Simulation summary

Q: What does ωB97M-V//ωB97X-D3(BJ) give for the gas-phase dissociation MoCl5(OMe2) → MoCl4(OMe2) + Cl (remark: not checked against measurements)?
A: The bond dissociation energy D_0 is 1.58 eV.

Q: What does B2GP-PLYP-D3(BJ)//ωB97X-D3(BJ) give for the gas-phase dissociation WPhF5 → WF5 + Ph (remark: not checked against measurements)?
A: The bond dissociation energy D_0 is 2.68 eV.

Q: What does ωB97M-V//ωB97X-D3(BJ) give for the gas-phase dissociation SnF4(PMe3) → SnF4 + PMe3 (remark: not checked against measurements)?
A: The bond dissociation energy D_0 is 1.38 eV.

Task: estimate the ωB97M-V//ωB97X-D3(BJ) result for the gas-phase dissociation SiH3(iBu) → SiH2(iBu) + H (remark: not checked against measurements).
Answer: bond dissociation energy D_0 3.95 eV

Q: What does ωB97M-V//ωB97X-D3(BJ) give for the gas-phase dissociation SiMe2(OEt) → SiMe2 + OEt (remark: not checked against measurements; a structure keeps a stray imaginary mode)?
A: The bond dissociation energy D_0 is 3.57 eV.

Task: estimate the B2GP-PLYP-D3(BJ)//ωB97X-D3(BJ) result for the gas-phase dissociation Ir(C5Me5)(cod) → Ir(C5Me5) + cod (cod: 1,5-cyclooctadiene) (remark: not checked against measurements; a ground state's spin is unsure).
Answer: bond dissociation energy D_0 5.61 eV

Q: What does r2SCAN-D4//ωB97X-D3(BJ) give for the gas-phase dissociation HfF4(py) → HfF3(py) + F (py: pyridine) (remark: not checked against measurements)?
A: The bond dissociation energy D_0 is 6.45 eV.

Q: What does ωB97M-V//ωB97X-D3(BJ) give for the splitting of a free BH2(SiH3) molecule into neutral BH(SiH3) and H fragments (remark: not checked against measurements)?
A: The bond dissociation energy D_0 is 4.33 eV.

Task: estimate the ωB97M-V//ωB97X-D3(BJ) result for the gas-phase dissociation W(CO)5(PH3) → W(CO)4(PH3) + CO (remark: not checked against measurements).
Answer: bond dissociation energy D_0 1.91 eV

Q: What does ωB97M-V//ωB97X-D3(BJ) give for the splitting of a free CF3CH2OCF2CHF2 molecule into neutral CHF2CFOCH2CF3 and F fragments (parent molecule: 1,1,2,2-tetrafluoroethyl 2,2,2-trifluoroethyl ether) (remark: not checked against measurements)?
A: The bond dissociation energy D_0 is 5.26 eV.

Q: What does PBE0-D3(BJ)//ωB97X-D3(BJ) give for the splitting of a free ZrOCl2 molecule into neutral ZrCl2 and O fragments (remark: not checked against measurements)?
A: The bond dissociation energy D_0 is 7.37 eV.

Q: What does B2GP-PLYP-D3(BJ)//ωB97X-D3(BJ) give for the splitting of a free TiH2F2 molecule into neutral TiHF2 and H fragments (remark: not checked against measurements)?
A: The bond dissociation energy D_0 is 2.32 eV.